| Formula | System | Theory | Remark | Molecular adsorption energy (negative if bound) [eV] |
|---|---|---|---|---|
| amorphous HfO2 with 6.7 OH per nm² | hexafluoroacetylacetone (enol) adsorbed, 1.19 nm² cell | r2SCAN+rVV10 | not checked against measurements; one patch of a glass that a learned potential made | -1.21 |
| amorphous Al₂O₃ surface with an OH density of 7.2 nm⁻² | bis(ethylcyclopentadienyl)ruthenium adsorbed on a full inhibitor layer of (dimethylamino)trimethylsilane (bound by SiMe3(NMe2) + H* → SiC3H9* + C2H7N; 2.7 per nm²), cell footprint 1.11 nm² | r2SCAN+rVV10 | not checked against measurements; one patch of a glass that a learned potential made; the slab has a lower form | -0.76 |
| amorphous Si3N4 with 4.3 NH2 and 4.3 NH per nm² | diethyl sulfide adsorbed, 1.16 nm² cell | ωB97M-V//r2SCAN+rVV10 | not checked against measurements; one patch of a glass that a learned potential made; the slab has a lower form | -0.71 |
| clean Cu(111) surface | tricarbonyl(trimethylenemethane)ruthenium adsorbed on a full inhibitor layer of methanethiol (bound by MeSH → CH3S* + ½ H2; 6.1 per nm²), cell footprint 1.48 nm² | rev-vdW-DF2//r2SCAN+rVV10 | not checked against measurements | -0.47 |